| compound | system | functional | remark | log10 of the rate of crossing the barrier in s⁻¹ (from the gas at 1 Torr, per free site, 25 °C) | log10 of the rate of crossing the barrier in s⁻¹ (from the gas at 1 Torr, per free site, 250 °C) | log10 of the rate of crossing the barrier in s⁻¹ (from the gas at 1 Torr, per free site, 600 °C) | log10 of the rate constant of crossing the barrier in s⁻¹ (from the adsorbed state, 25 °C) | log10 of the rate constant of crossing the barrier in s⁻¹ (from the adsorbed state, 250 °C) |
|---|---|---|---|---|---|---|---|---|
| H-Si(110) surface with each top Si atom singly terminated | etch step (*Si)(*SiH)2SiF + H2O(g) → (*Si)(*SiH)SiF(OH) + *SiH2 (H2O breaking the Si-Si chain bond), in-plane cell area of 1.25 nm² | transition-state theory on HSE06-D3(BJ)//r2SCAN+rVV10 with a CCSD(T) cluster correction | r2SCAN+rVV10 missed its lab check on barriers | -29.1 | -15.6 | -8.3 | -22.9 | -8.6 |